Formula	Space group	Case	Theory	Remark	Result
Sr₅PbS₆	P-31m	-	GAM	-	θD^el 284.2 K
ordered GaAs₀.₄Sb₀.₆	I-4m2	uniaxial strain ε = +0.8% along [110]	GW (G0W0@r2SCAN)	-	computed lowest direct bandgap 0.907 eV
TiCu₂Al	P4/mmm	P4/mmm configuration, 67% heteroatomic pairs	GGA-PBEsol	-	electronic density of states near the Fermi level (within about 0.4 eV) 0.824 states/eV per atom; configurational energy (Fm-3m ordering taken as zero) 133.6 meV atom⁻¹
TiZr3SSe7	P3m1	-	r2SCAN+D3(BJ)	-	density ρ 5.169 g/cm^3; mean nearest-neighbour distance 2.635 Å; cell parameter a 3.717 Å; c-axis lattice parameter 24.34 Å; mean distance d_avg of the 6 nearest atoms from the Zr site 2.658 Å
YCuAlGa	Cmc2₁	-	GGA-PBEsol	-	atomic volume 17.4 Å³/atom
Y2Mn3CoSi4	P-4m2	-	LDA	doubtful: it includes the strain energy of another functional's geometry	E_f -0.69 eV per atom
BaSeI	Immm	-	HLE16	-	orientationally averaged electronic relative permittivity εr,∞ 3.262; static refractive index n(0) averaged over directions 1.806
BaPt₂B₂	I4/mmm	-	LDA	-	E_f -0.40 eV per atom
CuNiO₂	Pmmm	uniaxial strain ε = +1% along [010]	PET-OMat-S (machine-learned potential)	-	atomic volume 10.9 Å³/atom
Ti₈SiC₃	R-3m	+2.4% isotropic strain within the (10-10) plane	vdW-DF-cx	-	computed band gap 0.00 eV
PdAg₂O	Cmcm	-	MACE-MPA-0 (machine-learned potential)	-	Hill-averaged shear modulus GH 12.75 GPa; VRH-averaged elastic modulus E 36.29 GPa; polycrystalline Poisson's ratio ν (Hill average) 0.423; polycrystalline longitudinal sound velocity 3.245 km s⁻¹; S-wave velocity of the polycrystalline material 1.185 km s⁻¹; θD^el 160.8 K
ordered WSe₀.₂₅Te₁.₇₅	Pm	-	vdW-DF-cx	-	hole effective mass (harmonic mean over directions) 1.278 m0
Co₃PtNi₂	I4₁/amd	-	r2SCAN-L	-	electronic density of states near the Fermi level (within about 0.4 eV) 1.003 states/eV per atom; DOS spin polarization near EF -67.97 %; maximum site-projected spin moment 1.797 μB
SnGeSeTe	R3m	uniaxial strain ε = +3% along [0001]	optB86b-vdW	doubtful: the gap is so narrow that the bands may be crossed or inverted	computed lowest direct bandgap 0.409 eV
Mo₂Co₅Rh	Amm2	+3% isotropic strain within the (010) plane	PET-OMat-S (machine-learned potential)	-	strain energy 27.41 meV atom⁻¹; half-trace of the in-plane stress tensor (compression negative) 11.61 GPa
V₃AlN	Cmcm	in the unit cell of V₃GaN	HSE06	-	computed band gap 0.00 eV
NbAu	P4/mmm	-	MACE-MPA-0 (machine-learned potential)	-	softest optical mode frequency at q = 0 (negative if unstable) 105.6 1/cm
LiNiC₂O₆	R-3	-	PET-OMat-S (machine-learned potential)	-	atomic volume 9.6 Å³/atom
YbPt3B2	P6/mmm	-	r2SCAN-L	4f levels left out	computed band gap 0.00 eV
Rb₂AgCrI₆	P-3m1	antiferromagnetic order between adjacent (0001) planes	HSE06	-	computed band gap 1.59 eV
C₅H₅BrIN	P2₁/m	-	rVV10	-	Hill-averaged shear modulus GH 4.54 GPa; VRH-averaged elastic modulus E 12.30 GPa; polycrystalline Poisson's ratio ν (Hill average) 0.354
WMo₅N₃	P3m1	-	LDA	-	electronic density of states near the Fermi level (within about 0.2 eV) 0.568 states/eV per atom
BaGeO₃	R-3m	in the unit cell of BaSiO₃	GGA-PBEsol	-	Hill-averaged shear modulus GH 96.48 GPa; VRH-averaged elastic modulus E 248.9 GPa; c11 320.0 GPa; c12 123.0 GPa; c13 115.3 GPa
Cd₄Sb₂S	I4/mmm	-	r²SCAN	-	atomic volume 27.8 Å³/atom